Computed values

1. Ca2 La1 Ni1 (P4mm, tetragonal): LDA enthalpy of formation -0.07 eV per atom
2. Al1 Ga4 In2 N7 (Imm2, orthorhombic): PET-OMAD-S+D3(BJ) (machine-learned potential) enthalpy of formation -0.59 eV per atom
3. Ba3 Cu2 O5 Sc2 Se2 (I4/mmm, tetragonal): HSE06 enthalpy of formation -2.55 eV per atom
4. In2 S2 Sn1 Te3 (P1, triclinic): PBEsol+D3 (remark: doubtful: it includes the strain energy of another functional's geometry) enthalpy of formation -0.22 eV per atom
5. Al3 Co1 Ir2 (P4/mmm, tetragonal): GGA-PBEsol enthalpy of formation -0.83 eV per atom
6. ordered Rb₂S₀.₅Se₀.₅ (P4/mmm, tetragonal): GGA-PBEsol enthalpy of formation -1.05 eV per atom
7. Mo3 Nb1 Ta1 Ti1 (Cmm2, orthorhombic): HSE06 enthalpy of formation -0.06 eV per atom
8. Al5 As3 N2 (R3m, rhombohedral): optB88-vdW enthalpy of formation -0.65 eV per atom
9. Ta2RuN (P-6m2): BLYP enthalpy of formation -0.55 eV per atom
10. WReS4 (P-6m2): r2SCAN+D3(BJ) enthalpy of formation -0.70 eV per atom
11. NaLiSe2 (P-6m2): HSE06 enthalpy of formation -0.93 eV per atom
12. Ge1 Zr1 (Fm3̄m, cubic): LDA enthalpy of formation -0.84 eV per atom